DFT results

[r2SCAN] ErPrS₃ (P2₁/m), (10-3)-oriented surface (remark: 4f levels left out): E_vac − E_VBM = 5.65 eV
[r2SCAN] CuSbTe (Pnma), (100) surface, slab: large: ΔE_F* (r2SCAN) = 0.21 eV
[r2SCAN] Sn₁₈Hf₂₉ (R32), no spin: mass per unit volume = 11.69 g/cm3, atomization energy per atom = 5.58 eV/atom, total DOS at the Fermi energy = 0.612 per eV per atom
[the study of adsorption in HSE06 (starting from r²SCAN's structures)] L10 CuAu (P4/mmm), (101) surface: ΔE_O* (HSE06) = 2.15 eV, energy of adsorption of OH from the Heyd–Scuseria–Ernzerhof (HSE06) functional = 0.82 eV, difference in adsorption energy (O minus OH) at the HSE06 level = 1.34 eV
[r2SCAN] KY2(CN)(CN2)3 (P21/m): total magnetic moment per atom = 0.00 μ_B/atom
[r²SCAN+rVV10] Ba₆Sb₂Te₃ (R-3c): mass per unit volume = 5.10 g/cm3, signed distance to the hull of all other phases (positive above) = 185 meV per atom, atomization energy per atom = 4.00 eV/atom
[r2SCAN] ThYSi₂ (Pmma), (110)-oriented surface: work function φ = 3.37 eV
[r2SCAN] TaLa₂N₂S₂ (I4/mmm): total magnetic moment per atom = 0.00 μ_B/atom
[r2SCAN] NiCo₂Nb₂TiSi₃ (P2₁/c), (20-1)-oriented surface, no spin: surface energy per unit area = 2.67 J m-2
[r2SCAN] Ni₅Fe₄ (C2/m): mass per unit volume = 8.54 g/cm3, signed distance to the hull of all other phases (positive above) = 50 meV per atom, atomization energy per atom = 4.72 eV/atom, total DOS at the Fermi energy = 0.66 per eV per atom
[r2SCAN] PdMg₂Ba (Cmcm), (010)-oriented surface: surface energy per unit area = 0.55 J m-2
[r2SCAN] RhPd₇S₈ (Pm): total magnetic moment per atom = 0.00 μ_B/atom
[r²SCAN+rVV10] GeS (P6₃mc), (10-10)-oriented surface (remark: perhaps lowered by a distortion): surface energy per unit area = 0.19 J m-2
[r²SCAN+rVV10] Hf2GaGe2Te (Cmcm): formation energy = -0.64 eV/atom
[HSE06] YbBe11Se12 (P31m): formation energy = -0.75 eV/atom
[r2SCAN] Os₁₀Ta₃Hf₂Sc₅ (Immm), (100)-oriented surface: surface energy per unit area = 2.85 J m-2